## Mn9Cu3Ga4 (space group P4/mmm, no. 123), (101) slab
r2SCAN results
surface energy: 1.5 J m-2

## Pt3HgCd2 (space group Cmmm, no. 65)
r2SCAN results
net magnetization: 0.0 μ_B/atom

## Sc6InGaB2 (space group Fm-3m, no. 225)
r2SCAN results
B_0: 83 GPa

## NaScGaZr2N5 (space group R3m, no. 160)
AFQMC on cohesion (with the RPA's size correction) results
AFQMC atomization energy per atom: 5.90 eV per atom
relative correlation contribution to the cohesive energy: 41 %

## YCo3Si (space group P4/nmm, no. 129)
r2SCAN results
remark: the magnetic order is undecided
net magnetization: 0.6 μ_B/atom

## Ag6Au2Te3S (space group C2, no. 5)
r²SCAN+rVV10 results
ΔE vs. competing phases: 13 meV per atom

## Mo2CoNiPt3 (space group P63/mmc)
r2SCAN results
net magnetization: 0.3 μ_B/atom

## Ba5Ru2O10 (space group P63/mmc, no. 194)
r2SCAN results
density: 6.31 g/cm³
ΔE vs. competing phases: 9 meV per atom
energy of cohesion: 5.36 eV per atom

## Al(SCN)3 (space group P-31m, no. 162)
r²SCAN+rVV10 results
E_f: -0.1 eV per atom

## HfTiMnNiSi2 (space group P31m, no. 157), (2-1-12) slab
r²SCAN+rVV10 results
surface energy: 2.3 J m-2

## FeOBr (space group Pmmn, no. 59)
r²SCAN+U+rVV10 results
maximum local moment m_max: 3.85 μ_B
magnetic polarization J: 0.00 T
ferromagnetic stabilization energy relative to the lowest competing magnetic order: -107 meV per magnetic atom

## BiPtO4 (space group P2/m, no. 10)
r²SCAN+rVV10 results
atomic volume: 13 Å³ per atom